Computed values

vacuum-separated ZrO$_2$ (111) slab containing 5 cation planes and constructed from the non-centrosymmetric orthorhombic structure (space group Pca2_1), polarization along c, HCl adsorbed on both sides, 3 per side per 46 Å² surface cell | one-shot HSE06 on r2SCAN+rVV10 orbitals and geometries (remark: not checked against measurements; it may have no barrier to the lower form; sensitive to the arrangement of H; only metastable; the k-mesh can miss a band edge) | electron affinity from the bulk CBM at the positive polar surface: 2.23 eV | electron affinity from the bulk CBM at the negative polar surface: 4.24 eV
vacuum-separated Hf$_{0.5}$Zr$_{0.5}$O$_2$ (101) slab containing 6 cation planes and constructed from the non-centrosymmetric orthorhombic structure (space group Pca2_1), c-axis polarization, alternating hafnium and zirconium planes, uptake of 1 OH⁻ per 37 Å² on the positive face and as many H⁺ on the negative face | one-shot HSE06 on r2SCAN+rVV10 orbitals and geometries (remark: not checked against measurements; sensitive to the arrangement of H; the k-mesh can miss a band edge) | electron affinity from the bulk CBM at the positive polar surface: 1.32 eV | electron affinity from the bulk CBM at the negative polar surface: 1.28 eV